DFT results

We ran r²SCAN molecular dynamics on a recoiling N atom in BN (hexagonal BN structure, bonded to 3 B, 192-atom cell at 0 K, at r2SCAN+rVV10's lattice, kicked along [0.16 -1 0.84 0.47], 60° from pointing at a bonded neighbour, on a line that passes 1.0 Å from the N atom 4.2 Å ahead, one trajectory after a recoil of 24.8 eV) and found that its kinetic energy of the primary knock-on atom at 27.23 fs is 1.99 eV, its kinetic energy of the primary knock-on atom at 39.53 fs is 1.95 eV, its kinetic energy of the primary knock-on atom at 60.14 fs is 0.90 eV, its kinetic energy of the primary knock-on atom at 86.36 fs is 0.28 eV and its kinetic energy of the primary knock-on atom at 132.57 fs is 0.11 eV.
When a recoiling Al atom in aluminum arsenide (space group No. 216) (17.2 eV transferred to an atom coordinated to 4 As, single event, 144 atoms per cell, 0 K, initial momentum along [1 1 0.17], 28° off the direction to a bonded atom, Al lying 4.0 Å downrange at a lateral offset of 0.5 Å) is calculated with r²SCAN molecular dynamics, the kinetic energy of the primary knock-on atom at 4.09 fs is 15.95 eV, the kinetic energy of the primary knock-on atom at 5.14 fs is 15.14 eV, the kinetic energy of the primary knock-on atom at 7.34 fs is 12.73 eV, the kinetic energy of the primary knock-on atom at 11.14 fs is 8.23 eV, the kinetic energy of the primary knock-on atom at 17.21 fs is 8.26 eV and the kinetic energy of the primary knock-on atom at 24.36 fs is 8.58 eV.
We ran r²SCAN molecular dynamics on a recoiling Si atom in silicon dioxide (180-atom α-quartz-type supercell at 0 K, 35.7 eV transferred to a primary knock-on atom with 4 bonded O neighbors, impulse tilted approx. 3° from [10-10] and 50° from the direction toward one of them, O atom at forward distance 4.0 Å and perpendicular distance 1.0 Å, individual trajectory) and found that its kinetic energy of the primary knock-on atom at 37.56 fs is 0.18 eV, its kinetic energy of the primary knock-on atom at 56.36 fs is 2.51 eV, its kinetic energy of the primary knock-on atom at 82.23 fs is 0.94 eV, its kinetic energy of the primary knock-on atom at 124.34 fs is 0.86 eV, its kinetic energy of the primary knock-on atom at 185.31 fs is 0.03 eV and its kinetic energy of the primary knock-on atom at 276.85 fs is 0.06 eV.
When a recoiling Al atom in aluminum nitride (space group No. 186) (wurtzite, PKA bonded to 4 N, 192-atom supercell at 0 K, recoil direction [-0.73 1 -0.27 -0.28], 43° from the direction to a bonded neighbor, impact parameter 1.0 Å with the N atom 3.5 Å ahead, single trajectory at a PKA energy of 88.7 eV) is calculated with r²SCAN molecular dynamics, the kinetic energy of the primary knock-on atom at 36.65 fs is 1.53 eV, the kinetic energy of the primary knock-on atom at 54.96 fs is 0.44 eV, the kinetic energy of the primary knock-on atom at 80.21 fs is 0.18 eV, the kinetic energy of the primary knock-on atom at 120.4 fs is 0.35 eV, the kinetic energy of the primary knock-on atom at 181.3 fs is 0.47 eV and the kinetic energy of the primary knock-on atom at 270.39 fs is 0.10 eV.
When a recoiling Ga atom in gallium(III) nitride (space group No. 186) (wurtzite phase, 42.8 eV PKA bonded to 4 N, 192 atoms, T = 0 K, launched ~3° off [0001] and 3° off the vector to a bonded neighbor, aimed to miss the N atom 1.9 Å ahead by 0.1 Å, one MD run) is calculated with r²SCAN molecular dynamics, the kinetic energy of the primary knock-on atom at 651.46 fs is 0.06 eV.
We ran r²SCAN molecular dynamics on a recoiling Ga atom in ordered In0.5Ga0.5As (ZB with CuAu ordering, 4 As nearest neighbours, 144-atom cell, 0 K, PKA direction ~3° off [001], 55° off the nearest-neighbour bond, straight-line miss distance 1.9 Å at the As atom 4.6 Å ahead, single run at 14.3 eV) and found that its kinetic energy of the primary knock-on atom at 652.35 fs is 0.03 eV.
When a recoiling Al atom in AlSb (space group F-43m) (bonded to 4 Sb, 144-atom cell at 0 K, kicked along [1 1 0.17], 28° from pointing at a bonded neighbour, on a line that passes 0.5 Å from the Al atom 4.3 Å ahead, one trajectory after a recoil of 15.7 eV) is calculated with r²SCAN molecular dynamics, the kinetic energy of the primary knock-on atom at 36 fs is 8.53 eV, the kinetic energy of the primary knock-on atom at 53.74 fs is 3.54 eV, the kinetic energy of the primary knock-on atom at 81.68 fs is 2.83 eV, the kinetic energy of the primary knock-on atom at 122.09 fs is 1.29 eV, the kinetic energy of the primary knock-on atom at 182.39 fs is 0.33 eV and the kinetic energy of the primary knock-on atom at 273.4 fs is 0.08 eV.
We ran r²SCAN molecular dynamics on a recoiling W atom in tungsten disulphide (polytype 2H, knock-on atom with 6 bonds to S, 150-atom box at 0 K, r2SCAN+rVV10 cell parameters, knock-on direction roughly 3° from [0001] and 48° away from heading toward a bonded neighbor, S atom 4.7 Å ahead lying 0.2 Å off the launch axis, initial kinetic energy 15.7 eV, one simulation) and found that its kinetic energy of the primary knock-on atom at 93.67 fs is 1.22 eV, its kinetic energy of the primary knock-on atom at 141.45 fs is 0.43 eV, its kinetic energy of the primary knock-on atom at 209.66 fs is 0.20 eV, its kinetic energy of the primary knock-on atom at 314.23 fs is 0.11 eV and its kinetic energy of the primary knock-on atom at 473.35 fs is 0.08 eV.